RPBE predicts that the point defect Y<sub>Ca</sub> in SrCaF<sub>4</sub> [No. 123] (1 out of 4) (remark: doubtful: it includes the strain energy of another functional's geometry) has a substitution energy E<sub>sub</sub> of 2.20 eV.
r2SCAN+D4 gives K replacing Rb in cubic Rb2TeBr6 (1 in 8) (remark: doubtful: it includes the strain energy of another functional's geometry) a substitution energy E<sub>sub</sub> of 0.21 eV.
PBEsol predicts that Li substituting for Na in NaCaHSiO4 [P21] (1 in 4) has a substitution energy E<sub>sub</sub> of -0.25 eV.
PBEsol predicts that the point defect Hg<sub>Cd</sub> in LiCdC<sub>12</sub> [No. 191] (1 out of 4) has a substitution energy E<sub>sub</sub> of -0.56 eV.
PET-OMat-S (machine-learned potential) gives the point defect P<sub>C</sub> in carbon [No. 227] (1 out of 54) a substitution energy E<sub>sub</sub> of 2.63 eV.
r2SCAN+SOC predicts that the point defect Sn<sub>Al</sub> (next to 12 Al) in CuAl<sub>3</sub> [No. 123] (1 out of 24) (remark: doubtful: it includes the strain energy of another functional's geometry) has a substitution energy E<sub>sub</sub> of 0.91 eV.
PET-OMat-S (machine-learned potential) gives Ag substituting for Pt in PtHg2GaPb2 [R-3m] (1 in 4) a substitution energy E<sub>sub</sub> of 0.74 eV.
PET-MAD-S 1.6 (machine-learned potential) gives the point defect P<sub>S</sub> (next to 3 Hf) in HfTiS<sub>2</sub>Se<sub>2</sub> [No. 156] (1 out of 8) (remark: doubtful: it includes the strain energy of another functional's geometry) a substitution energy E<sub>sub</sub> of 2.48 eV.